First-principles data

compound & symmetry & case & theory & remark & ²⁷Al Fermi contact coupling A_iso [MHz] & ²⁷Al dipolar hyperfine coupling b (A_∥ = a_iso + 2b) [MHz] \\
\hline
α-Al2O3 & R-3c & La on Al's site next to Y on Al's site, charge -1, spin 1/2, about C1 symmetry, nucleus: Al with 6 O at 1.80 to 1.99 Å, 4.72 Å from the atom with the most spin & r²SCAN on HSE06 geometries & the isotropic part lacks core polarization & 51.0 & 1.51 \\
wurtzite AlN & P63mc & Ga on Al's site next to Zr on Al's site, charge 0, spin 1/2, about Cs symmetry, nucleus: Al with 4 N at 1.85 to 1.90 Å, 3.21 Å from the atom with the most spin, mean of 2 alike & PBEsol on HSE06 geometries & the isotropic part lacks core polarization & 19.4 & 1.34 \\
C & Fd-3m & Al on C's site next to Al on C's site, charge +1, spin 1/2, about Cs symmetry, nucleus: Al with 9 C at 1.78 to 2.13 Å and 1 Al at 2.19 Å, part of the defect, 3.56 Å from the atom with the most spin & PBEsol on HSE06 geometries & the isotropic part lacks core polarization & -3.99 & 1.88 \\